Computed values

gas-phase dissociation MoCl3(OtBu) → MoCl2(OtBu) + Cl; PBE0-D3(BJ)//ωB97X-D3(BJ) (remark: not checked against measurements); ΔE_diss(0 K) 3.43 eV
gas-phase dissociation GaBr3(PMe3) → GaBr2(PMe3) + Br; ωB97M-V//ωB97X-D3(BJ) (remark: not checked against measurements); ΔE_diss(0 K) 3.78 eV
splitting of a free FNO molecule into neutral NF and O fragments; B2GP-PLYP-D3(BJ)//ωB97X-D3(BJ) (remark: not checked against measurements); ΔE_diss(0 K) 5.61 eV
gas-phase dissociation GeMe3(OtBu) → GeMe3 + OtBu; r2SCAN-D4//ωB97X-D3(BJ) (remark: not checked against measurements); ΔE_diss(0 K) 3.77 eV
the gas-phase dissociation BCl(NH3) → BCl + NH3; B2GP-PLYP-D3(BJ)//ωB97X-D3(BJ) (remark: not checked against measurements); ΔE_diss(0 K) 0.22 eV
splitting of a free WO(OH)2 molecule into neutral W(OH)2 and O fragments; r2SCAN-D4//ωB97X-D3(BJ) (remark: not checked against measurements; a ground state's spin is unsure); ΔE_diss(0 K) 8.01 eV
gas-phase dissociation BMe2(NEt2) → BMe2 + NEt2; PBE0-D3(BJ)//ωB97X-D3(BJ) (remark: not checked against measurements); ΔE_diss(0 K) 5.06 eV
splitting of a free PtBr2(CO) molecule into neutral PtBr(CO) and Br fragments; B2GP-PLYP-D3(BJ)//ωB97X-D3(BJ) (remark: not checked against measurements; includes a large, rough spin-orbit shift); ΔE_diss(0 K) 2.24 eV
vapor-phase In(O2CH)2 splitting into neutral In(O2CH) and O2CH fragments; CCSD(T)//ωB97X-D3(BJ) (remark: not checked against measurements); ΔE_diss(0 K) 2.28 eV
gas-phase dissociation GeMe2Cl2 → GeMe2Cl + Cl; r2SCAN-D4//ωB97X-D3(BJ) (remark: not checked against measurements); ΔE_diss(0 K) 4.22 eV
splitting of a free GaF2(NH2) molecule into neutral GaF(NH2) and F fragments; B2GP-PLYP-D3(BJ)//ωB97X-D3(BJ) (remark: not checked against measurements); ΔE_diss(0 K) 5.42 eV
gas-phase dissociation InCpMe2 → InCpMe + CH3; ωB97M-V//ωB97X-D3(BJ) (remark: not checked against measurements); ΔE_diss(0 K) 2.55 eV
gas-phase dissociation GaMe2(NHtBu) → GaMe2 + NHtBu; r2SCAN-D4//ωB97X-D3(BJ) (remark: not checked against measurements); ΔE_diss(0 K) 3.47 eV
gas-phase dissociation GeCl3(NHMe) → GeCl2(NHMe) + Cl; B2GP-PLYP-D3(BJ)//ωB97X-D3(BJ) (remark: not checked against measurements); ΔE_diss(0 K) 3.81 eV
gas-phase dissociation PhNMe2 → C7H8N (SMILES C[N]c1ccccc1) + CH3, parent molecule: N,N-dimethylaniline; B2GP-PLYP-D3(BJ)//ωB97X-D3(BJ) (remark: not checked against measurements; spin-contaminated); ΔE_diss(0 K) 3.06 eV
splitting of a free AuCl(C2H4) molecule into neutral Au(C2H4) and Cl fragments; ωB97M-V//ωB97X-D3(BJ) (remark: not checked against measurements); ΔE_diss(0 K) 4.51 eV
gas-phase atomization of GeF to Ge + F; r2SCAN-D4//ωB97X-D3(BJ) (remark: not checked against measurements; an atom's spin-orbit lowering may be too small); ΔE_diss(0 K) 5.33 eV
splitting of a free CFCl2I molecule into neutral CFCl2 and I fragments; CCSD(T)//ωB97X-D3(BJ) (remark: not checked against measurements); ΔE_diss(0 K) 1.85 eV
splitting of a free RuH2F2 molecule into neutral RuH2F and F fragments; ωB97M-V//ωB97X-D3(BJ) (remark: not checked against measurements; a species has a lower, rearranged form); ΔE_diss(0 K) 4.72 eV
gas-phase dissociation TiCpMe2 → TiMe2 + Cp; r2SCAN-D4//ωB97X-D3(BJ) (remark: not checked against measurements); ΔE_diss(0 K) 3.99 eV
gas-phase dissociation GeCl3(Me-amd) → GeCl2(Me-amd) + Cl, Me-amd: N,N'-dimethylacetamidinato; ωB97M-V//ωB97X-D3(BJ) (remark: not checked against measurements); ΔE_diss(0 K) 3.76 eV
the gas-phase dissociation InF2Cl → InF2 + Cl; ωB97M-V//ωB97X-D3(BJ) (remark: not checked against measurements); ΔE_diss(0 K) 3.61 eV
gas-phase dissociation SbH2(OMe) → SbH2 + OCH3; PBE0-D3(BJ)//ωB97X-D3(BJ) (remark: not checked against measurements); ΔE_diss(0 K) 2.54 eV
splitting of a free Hf(O)H molecule into neutral HfH and O fragments; r2SCAN-D4//ωB97X-D3(BJ) (remark: not checked against measurements); ΔE_diss(0 K) 8.09 eV
gas-phase dissociation TiEt → Ti + C2H5; CCSD(T)//ωB97X-D3(BJ) (remark: not checked against measurements; a ground state's spin is unsure); ΔE_diss(0 K) 1.76 eV
the gas-phase dissociation SnCl3(OMe) → SnCl3 + OCH3; ωB97M-V//ωB97X-D3(BJ) (remark: not checked against measurements); ΔE_diss(0 K) 3.01 eV
the gas-phase dissociation Sn(OtBu) → Sn + OtBu; B2GP-PLYP-D3(BJ)//ωB97X-D3(BJ) (remark: not checked against measurements; an atom's spin-orbit lowering may be too small); ΔE_diss(0 K) 3.35 eV
vapor-phase AlH2(OH) splitting into neutral AlH2 and OH fragments; ωB97M-V//ωB97X-D3(BJ) (remark: not checked against measurements); ΔE_diss(0 K) 5.59 eV
splitting of a free WH2Cl2 molecule into neutral WH2Cl and Cl fragments; ωB97M-V//ωB97X-D3(BJ) (remark: not checked against measurements); ΔE_diss(0 K) 4.46 eV
splitting of a free PFCl2 molecule into neutral PFCl and Cl fragments; B2GP-PLYP-D3(BJ)//ωB97X-D3(BJ) (remark: not checked against measurements); ΔE_diss(0 K) 3.37 eV
gas-phase dissociation Ge(O)Me2 → GeMe2 + O; r2SCAN-D4//ωB97X-D3(BJ) (remark: not checked against measurements; a structure keeps a stray imaginary mode); ΔE_diss(0 K) 4.93 eV
vapor-phase GaH(AsH3) splitting into neutral GaH and AsH3 fragments; B2GP-PLYP-D3(BJ)//ωB97X-D3(BJ) (remark: not checked against measurements); ΔE_diss(0 K) 0.23 eV